* In2SrSe4 (Fddd), substitutional Nd impurity at the Sr site (NdSr), 8a site (0.12, 0.12, 0.12), most favorable growth conditions for the defect: r²SCAN+rVV10 with HSE06 band edges (remark: further charges may be stable) defect formation energy E^f for a mid-gap Fermi level 0.04 eV